| crystal | symmetry | case | functional | electron affinity [eV] |
|---|---|---|---|---|
| orthorhombic Si2CGe | Fmm2, no. 42 | (110) surface plane, 13.0 Å slab | BEEF-vdW | 4.6 |
| BaAg3Sb2 | C2/m | (110) surface, 4.4 Å film | r2SCAN meta-GGA | 3.1 |
| monoclinic CsHSe | P2_1/m, no. 11 | (100) surface plane, 9.5 Å slab | N12-SX | 1.2 |
| CsRbTlBi | - | (010) thin film, film thickness ~9 Å, plane indexed on the ordered lattice, Na replacing the outermost Rb atoms | r2SCAN meta-GGA | 1.9 |